{"formula": "Li2MgS2", "sg": "P-3m1", "case": "temperature: 300, bands: hse06, carriers: holes, doping: 19", "xc": "r²SCAN's bands fitted to HSE06's (with spin-orbit coupling)", "Eg of the adopted band structure in HSE06 with spin-orbit interaction [eV]": 4.62}
{"formula": "molybdenum diselenide", "sg": "P6₃/mmc", "xc": "r²SCAN's bands fitted to HSE06's (with spin-orbit coupling)", "Eg of the adopted band structure in HSE06 with spin-orbit interaction [eV]": 1.10}
{"formula": "zinc-blende GaAs", "sg": "F-43m", "case": "temperature: 300, bands: hse06, carriers: electrons, doping: 19", "xc": "r²SCAN's bands fitted to HSE06's (with spin-orbit coupling)", "Eg of the adopted band structure in HSE06 with spin-orbit interaction [eV]": 1.20}